{"compound": "Fe2LiKCs4F12", "space_group": "R-3m, No. 166", "system": "neutral missing Fe atom (VFe), μ_Fe at the Fe-rich limit", "method": "r2SCAN+U", "remark": "ends as Li on Fe's site beside a vacancy of Li", "E_f [eV]": 11.85}
{"compound": "tetragonal MnFeAs", "space_group": "P4/nmm", "system": "neutral Mn vacancy, Mn-rich", "method": "r2SCAN", "E_f [eV]": 0.27}
{"compound": "Zr3ZnN", "space_group": "Cmcm", "system": "neutral Zn vacancy, Zn-rich", "method": "r2SCAN", "E_f [eV]": 2.06}
{"compound": "InAuSr", "space_group": "Pnma, No. 62", "system": "neutral missing In atom (VIn), μ_In at the In-rich limit", "method": "r2SCAN", "E_f [eV]": 1.45}
{"compound": "X1-LSO", "system": "neutral missing O atom (VO), Wyckoff position 4e at (0.36, 0.06, 0.68), O-rich limit", "method": "r2SCAN", "E_f [eV]": 6.10}
{"compound": "RuMg7Y3", "space_group": "P6_3/mmc, No. 194", "system": "neutral missing Ru atom (VRu), μ_Ru at the Ru-rich limit", "method": "r2SCAN", "E_f [eV]": 1.38}
{"compound": "Ga2Sr4O7", "space_group": "P2_1/c, No. 14", "system": "neutral missing Sr atom (VSr), Wyckoff position 4e at (0.09, 0.21, 0.99), Sr-rich limit", "method": "r2SCAN", "E_f [eV]": 8.27}
{"compound": "In4Sb3As", "space_group": "P-43m, No. 215", "system": "neutral missing Sb atom (VSb), μ_Sb at the Sb-rich limit", "method": "r2SCAN+rVV10", "E_f [eV]": 2.45}
{"compound": "YGd3O6", "space_group": "R-3, No. 148", "system": "neutral missing Gd atom (VGd), μ_Gd at the Gd-rich limit", "method": "r2SCAN", "E_f [eV]": 13.75}
{"compound": "Sc2VO8As", "space_group": "I-4m2, No. 119", "system": "neutral missing Sc atom (Va_{Sc}), Sc-rich growth conditions, 2c site at fractional coordinates (0, 0.5, 0.25)", "method": "r2SCAN", "E_f [eV]": 15.13}
{"compound": "Ru9Zn7Sb8", "space_group": "Fm-3m", "system": "neutral Zn vacancy, site 4b at 0.5 0.5 0.5, Zn-rich", "method": "r2SCAN", "E_f [eV]": 1.44}
{"compound": "RhCa4", "space_group": "Cmce, No. 64", "system": "neutral missing Ca atom (VCa), at (0, 0.16, 0.76), Wyckoff 8f, μ_Ca at the Ca-rich limit", "method": "r2SCAN+rVV10", "E_f [eV]": 1.76}